Sr$_{2}$Pt$_{2}$In in C2/c, neutral platinum vacancy (V$_{\mathrm{Pt}}$), Pt-rich regime by r2SCAN meta-GGA → formation energy 2.12 eV